Calculations on TiCr5Tl2 (P-4m2, #115) with DFT-r2SCAN (remark: doubtful) yield a mean nearest-neighbour distance of 2.316 angstrom and a cell parameter a of 5.008 angstrom.

Calculations on Ga6AlAs6Sb (R3m, #160) (+3% equibiaxial strain in (11-20), other strain components zero) with DFT-r2SCAN yield a mean nearest-neighbour distance of 2.515 angstrom, a smallest first-neighbour distance of gallium of 2.501 angstrom and a largest Ga–ligand distance in the first coordination shell of 2.728 angstrom.

Calculations on HfTi7O16 (P1, #1) (uniaxial strain ∥ [001]: +2%, transverse dimensions constant) with DFT-r2SCAN yield a mean nearest-neighbour distance of 1.907 angstrom, a smallest first-neighbour distance of titanium of 1.861 angstrom and a largest Ti–ligand distance in the first coordination shell of 2.134 angstrom.

With DFT-r2SCAN, we obtain for TiV5Cr2 (I4/mmm) (on the lattice of TiV5W2) (remark: doubtful) a mean nearest-neighbour distance of 2.648 angstrom and a mean distance d_avg of the 8 nearest atoms from the Cr site of 2.648 angstrom.

Calculations on Ag8In3 (C2/m, #12) (+2.4% shear deformation between [100] and [010]) with DFT-r2SCAN yield a mean nearest-neighbour distance of 2.900 angstrom, a smallest first-neighbour distance of silver of 2.889 angstrom and a largest Ag–ligand distance in the first coordination shell of 3.046 angstrom.

With DFT-r2SCAN, we obtain for Bi3RuSc2O9 (P-3m1) (on the lattice of Bi3RuFe2O9) a mean nearest-neighbour distance of 2.084 angstrom and a mean distance d_avg of the 6 nearest atoms from the Sc site of 2.026 angstrom.

Calculations on Ru2Nb2C3 (C2/m) (+2% biaxial strain in the (010) plane, other dimensions held) with DFT-r2SCAN yield a mean nearest-neighbour distance of 2.103 angstrom, a smallest first-neighbour distance of carbon of 2.047 angstrom and a largest C–ligand distance in the first coordination shell of 2.288 angstrom.

With DFT-r2SCAN, we obtain for Y4Au4SiGe3 (Cm, #8) (+2.4% equibiaxial strain in (010), other strain components zero) a mean nearest-neighbour distance of 2.739 angstrom, a smallest first-neighbour distance of silicon of 2.540 angstrom and a largest Si–ligand distance in the first coordination shell of 2.547 angstrom.

With DFT-PBEsol, we obtain for UAsTe (P4/nmm) (+4.5% biaxial strain in the (001) plane, other dimensions held) a mean nearest-neighbour distance of 3.065 angstrom, a smallest first-neighbour distance of arsenic of 3.006 angstrom and a largest As–ligand distance in the first coordination shell of 3.009 angstrom.

With DFT-PBEsol, we obtain for TaNi7 (Fm-3m, #225) (in the CrNi7 lattice) a mean nearest-neighbour distance of 2.463 angstrom and a mean distance d_avg of the 12 nearest atoms from the Ta site of 2.463 angstrom.

With DFT-r2SCAN, we obtain for VTiAs2 (Pmc2_1, #26) (in the VCrAs2 lattice) a mean nearest-neighbour distance of 2.405 angstrom and a mean distance d_avg of the 10 nearest atoms from the Ti site of 2.677 angstrom.

Calculations on In5AlN3As3 (P3m1, #156) (in the In5AlN3P3 lattice) with DFT-r2SCAN yield a mean nearest-neighbour distance of 2.217 angstrom and a mean distance d_avg of the 4 nearest atoms from the As site of 2.484 angstrom.

With DFT-r2SCAN, we obtain for Sn2Cd2SeTe3 (R-3m) (on the lattice of Sn2Hg2SeTe3) a mean nearest-neighbour distance of 3.043 angstrom and a mean distance d_avg of the 6 nearest atoms from the Cd site of 2.994 angstrom.

Calculations on Ta3Ir2PdGaAlIn (Pm, #6) (uniaxial strain ∥ [001]: +1.5%, transverse dimensions constant) with DFT-r2SCAN yield a mean nearest-neighbour distance of 2.673 angstrom, a smallest first-neighbour distance of indium of 2.715 angstrom and a largest In–ligand distance in the first coordination shell of 3.039 angstrom.

With DFT-r2SCAN, we obtain for In2Ga3As4Sb (I-4m2, #119) (uniaxial strain ∥ [100]: +2%, transverse dimensions constant) a mean nearest-neighbour distance of 2.560 angstrom, a smallest first-neighbour distance of gallium of 2.501 angstrom and a largest Ga–ligand distance in the first coordination shell of 2.527 angstrom.

Calculations on MnWB (P4/mbm, #127) (in the MoWB lattice) with DFT-PBEsol yield a mean nearest-neighbour distance of 2.210 angstrom and a mean distance d_avg of the 15 nearest atoms from the Mn site of 2.719 angstrom.

With r²SCAN+D3(BJ), we obtain for NbS2 (P6_3/mmc, #194) (in the NbSe2 lattice) a mean nearest-neighbour distance of 2.503 angstrom and a mean distance d_avg of the 3 nearest atoms from the S site of 2.503 angstrom.

Calculations on ScCuAl4Ge2 (R-3m, #166) (+2.4% shear deformation between [0001] and [11-20]) with DFT-r2SCAN yield a mean nearest-neighbour distance of 2.508 angstrom, a smallest first-neighbour distance of aluminum of 2.434 angstrom and a largest Al–ligand distance in the first coordination shell of 2.946 angstrom.

Calculations on HfTi2PdNi3P4 (Pm, #6) (in the HfTi2PdNi3As4 lattice) with DFT-r2SCAN yield a mean nearest-neighbour distance of 2.408 angstrom and a mean distance between the P site and its first-shell neighbors of 2.512 angstrom.

Calculations on RbAgHgSe2 (I-4m2) (on the lattice of RbAgHgTe2) with DFT-HSE06 yield a mean nearest-neighbour distance of 3.041 angstrom and a mean distance d_avg of the 4 nearest atoms from the Se site of 2.803 angstrom.

Calculations on Zr2Mo2CrC5 (R3m, #160) (uniaxial strain ∥ [0001]: +2%, transverse dimensions constant) with DFT-r2SCAN yield a mean nearest-neighbour distance of 2.215 angstrom, a smallest first-neighbour distance of carbon of 2.160 angstrom and a largest C–ligand distance in the first coordination shell of 2.327 angstrom.

With DFT-HSE06, we obtain for Pb2Sc2O5 (P4/mmm, #123) (in the Ba2Sc2O5 lattice) a mean nearest-neighbour distance of 2.225 angstrom and a mean distance between the Pb site and its first-shell neighbors of 2.926 angstrom.

Calculations on PuF3 (P6_3/mmc, #194) (uniaxial strain ∥ [11-20]: +2.4%, transverse dimensions constant) with DFT-PBEsol yield a mean nearest-neighbour distance of 2.342 angstrom, a smallest first-neighbour distance of fluorine of 2.334 angstrom and a largest F–ligand distance in the first coordination shell of 2.701 angstrom.

Calculations on w-InN (+4.5% shear deformation between [11-20] and [1-100]) with DFT-r2SCAN yield a mean nearest-neighbour distance of 2.158 angstrom, a smallest first-neighbour distance of nitrogen of 2.158 angstrom and a largest N–ligand distance in the first coordination shell of 2.171 angstrom.